DD-r²SCAN run on monoclinic zirconium oxide, Sr on the Zr site adjacent to H at an interstitial site (Sr_Zr–H_i), ground-state structure at each charge state q (remark: not checked against measurements) finished: relaxation volume (charge -1, Fermi level at the valence band top) = 17.8 Å³, relaxation volume (charge -1, Fermi level at the conduction band bottom) = 17.5 Å³, slope of the formation energy with tensile biaxial strain in the (001) plane (charge -1, Fermi level at the valence band top) = -309 meV/%, slope of the formation energy with tensile strain under uniaxial stress along [100] (charge -1, Fermi level at the valence band top) = -161 meV/%
LAK on r²SCAN geometries run on CdTe (F-43m) with As on 6.25% of the Te sites (9.0×10²⁰ cm⁻³), periodic array of neutral dopants, at the undoped r2SCAN+rVV10 lattice, no spin-orbit coupling (remark: the same calculation in HSE06 missed its lab check) finished: calculated change in the band gap on doping (between the host-like band edges) = -0.097 eV
CCSD(T)//ωB97X-D3(BJ) run on the gas-phase dissociative ionization e⁻ + PtF5 → PtF4⁺ + F + 2 e⁻ (remark: not checked against measurements) finished: thermochemical threshold energy at 0 K = 14.01 eV
DFT-r2SCAN run on tantalum nitride Ta4N3 in I4/mmm, Ge on the Ta site (Ge_Ta), vacancy-ordered rock-salt structure, lowest-energy inequivalent site (remark: not checked against measurements; the ideal crystal is unstable in this method) finished: solution energy (against bulk Ge and bulk Ta) = 2.33 eV
PBEsol on HSE06 geometries run on w-aluminium nitride, Li on the Al site adjacent to Sc on the Al site (Li_Al–Sc_Al), charge +1, spin 3/2, about Cs symmetry, nucleus: Al with 4 N at 1.85 to 1.91 Å, 1.91 Å from the atom with the most spin, mean of 2 alike finished: quadrupole coupling eQVzz/h of ²⁷Al = 3.82 MHz, net spin on the atom (in its Voronoi cell) = 0.001 electrons
finite-field PBEsol run on β-Si3N4(0001) with NH2 and NH coverages of 6.0 and 6.0 nm⁻², those unreacted N-H bonds that were held in place (21 per cell) around the step N-Hf(NH2)(NMe2)2* + NH3 → N-Hf(NH2)2(NMe2)* + HNMe2 (earlier: Hf(NMe2)4 binds at N-H and loses NMe2 as HNMe2, then NH3 replaces the grafted group's NMe2 with NH2, releasing HNMe2), lateral cell size 1.5 nm² (remark: not checked against measurements; another conformer than in r2SCAN+rVV10; each bond is taken as a local mode) finished: summed infrared intensity of their stretches (before the step, field normal to the surface) = 165 km/mol
optB86b-vdW on r²SCAN geometries run on molybdenum mononitride (MoN) in Pnma, vacancy-mediated migration of Au, Mo-site substitution plus Mo vacancy, b < c < a cell convention, element-rich limits at the elemental phases or spontaneous vacancy onset, ignoring other compounds (remark: the same calculation in r2SCAN missed its lab check; the perfect host can distort, which makes this less sure; a structure wasn't relaxed in its final electronic state; diffusion in real samples may be far faster) finished: activation energy of diffusion with equilibrium vacancies (Mo-rich) = 3.38 eV, activation energy of diffusion with equilibrium vacancies (N-rich) = 2.31 eV
DFT-r2SCAN run on zincblende zinc(II) sulfide in F-43m, S vacancy defect (v_S), net charge +2 e (remark: such values missed their lab check, which had only other elements) finished: initial-state Zn 2p binding-energy shift from the perfect crystal (mean over 4 atoms 2.9 Å from the defect's centre) = 1.36 eV, initial-state S 2p binding-energy shift from the perfect crystal (mean over 12 atoms 3.8 Å from the defect's centre) = 0.88 eV
DFT-r2SCAN run on diamond-cubic Ge in Fd-3m, N on Ge's site next to interstitial O, at the measured lattice, charge 0, C1 symmetry, atom: the defect's O, with 2 Ge as neighbours (remark: the cell may be too small) finished: single-atom (Einstein) wavenumber (stiffest axis, with all other atoms held) = 798 cm-1, single-atom (Einstein) wavenumber (middle axis, with all other atoms held) = 349 cm-1, single-atom (Einstein) wavenumber (softest axis, with all other atoms held) = 133 cm-1
PBEsol on HSE06 geometries run on zinc-blende GaP in F-43m, Zn on Ga's site next to Zn on Ga's site, charge -1, spin 1/2, about C2v symmetry, nucleus: P with 2 Ga at 2.32 Å and 2 Zn at 2.39 Å, with the most spin (remark: probably depends on the cell's size) finished: net spin on the atom (in its Voronoi cell) = 0.139 electrons
DFT-HSE06 run on monoclinic HfO2 in P21/c, Ba on Hf's site next to interstitial Cu, in its lowest form at each charge (remark: not checked against measurements) finished: transition level above valence band (0/-1) = 2.87 eV, pressure coefficient of the transition level's height above the valence band (0/-1) = -18 meV/GPa, pressure coefficient of the transition level's depth below the conduction band (0/-1) = 18 meV/GPa
r²SCAN+rVV10//rev-vdW-DF2 run on CH3O on Ru(0001) with 1.3 dmpd nm⁻² preadsorbed, 1.59 nm² cell, dmpd: 2,4-dimethylpentadienyl (remark: the same calculation in rev-vdW-DF2 missed its lab check on clean surfaces; the clean surface's cell may differ in width) finished: change in adsorption energy from the clean surface (positive if weaker) = 0.14 eV
DFT-r2SCAN run on amorphous 2:3:1 indium-gallium-zinc oxide, O atom (bonded to 1 In, 2 Ga and 1 Zn; to 1 In, 1 Ga and 2 Zn without the defect; 2.77 Å from the defect) at interstitial H (charge -1; as a hydroxyl; nearest metals Zn at 2.3 Å, Zn at 2.4 Å, In at 2.6 Å, Ga at 2.6 Å and Ga at 2.7 Å) (remark: not checked against measurements; a learned potential made the glass; metals trap two of the electrons, and in HSE06 such forms are almost never as stable as charge +1; includes a lasting rearrangement of the glass; without the cell's charged background, about 0.2 eV higher per unit of positive charge; with the core hole its sign may differ) finished: initial-state O 1s binding-energy shift (relative to its element's mean in the defect-free film) = 0.00 eV, initial-state O 1s binding-energy shift (relative to the same atom without the defect) = -0.19 eV
RPBE on rescaled r²SCAN geometries run on zirconium trialuminide (Al3Zr) in I4/mmm, Al3Zr-type structure (remark: not checked against measurements) finished: bulk ballistic conductance per area at 300 K (along [100]) = 0.428 ×10¹⁵ S/m²
PBEsol on HSE06 geometries run on 4H-carborundum in P63mc, Mg on the Si site adjacent to a native C interstitial (Mg_Si–C_i), 4H polytype, charge +1, spin 1/2, on the quasi-cubic site of Si, about Cs symmetry, nucleus: Si with 4 C at 1.87 to 1.88 Å, 2.52 Å from the atom with the most spin, mean of 2 alike finished: net spin on the atom (in its Voronoi cell) = 0.025 electrons
harmonic transition-state theory on optB88-vdW//rev-vdW-DF2 run on the reaction MoF6* + B* → MoF5* + BF* on Mo(321) precovered with 16.2 B per nm², 1.11 nm² cell (remark: the same calculation in rev-vdW-DF2 missed its lab check on clean surfaces' barriers; the search may have missed a lower arrangement of the layer; may be too fast, as any rise to the separated fragments isn't counted) finished: log10 of the forward rate constant in s⁻¹ (200 °C, per site at unit coverages) = 0.6, log10 of the forward rate constant in s⁻¹ (300 °C, per site at unit coverages) = 2.9, log10 of the forward rate constant in s⁻¹ (400 °C, per site at unit coverages) = 4.5